| compound | symmetry | functional | total magnetic moment per atom [μB per atom] |
|---|---|---|---|
| hexagonal Sc₂Ti₃Sn₃ | P6₃/mcm, No. 193 | r²SCAN | 0.00 |